Calculated properties

Within HSE06, an O vacancy near the interface of SiO2 on the polar faces of 4H-SiC (1.2 Å into the amorphous SiO2 from interface 2, the C face, (000-1), of 4H-SiC against SiO2, total charge 0, reaction: Si-Si + H2O → Si-OH + H-Si) (remark: one path at one site in one model; the top is that of the reactants' approach, before the bond breaks; the bond breaks after this top; not checked against measurements) is found to have an activation energy of the forward reaction of 0.09 eV and a reverse barrier of 2.30 eV. Within PBEsol at r2SCAN's lattice, Ge replacing Zr paired with N replacing O in monoclinic ZrO$_{2}$ (P2$_{1}$/c) (defect charge +1, O site with CN = 3, C1 point symmetry) is found to have a nitrogen–oxygen bond distance in the defect center of 1.470 angstrom. Within r²SCAN, (001) cleavage through a layer of substitutional Re on Mo sites in tetragonal MoSi$_{2}$ (I4/mmm) (C11b structure with 2.44 Re atoms per nm² (equivalently 1 per 4 2D primitive cells), neutral cell, separation between planes 1.33 Å apart, both cleavage faces terminated by Si) is found to have a decohesion stress at 0.25 Å opening without atomic relaxation of 28.0 GPa, a decohesion stress at 0.45 Å opening without atomic relaxation of 35.3 GPa, a decohesion stress at 0.57 Å opening without atomic relaxation of 36.1 GPa, a decohesion stress at 0.65 Å opening without atomic relaxation of 35.8 GPa, a decohesion stress at 0.9 Å opening without atomic relaxation of 31.8 GPa and a decohesion stress at 1.4 Å opening without atomic relaxation of 17.4 GPa. Within harmonic transition-state theory on r2SCAN+rVV10//rev-vdW-DF2, the reaction Al(EtCp)(CH3)2* → Al(CH3)2* + (EtCp)* on Al-terminated NiAl(100) (remark: the same calculation in rev-vdW-DF2 missed its lab check on barriers; an adsorbate's ring lies on the surface, and has nearly left its metal; no saddle, as the path falls straight to the products) is found to have a log10 k$_{f}$(200 °C) in s⁻¹ of 12.8, a log10 k$_{f}$(300 °C) in s⁻¹ of 13.1 and a log10 k$_{f}$(400 °C) in s⁻¹ of 13.1.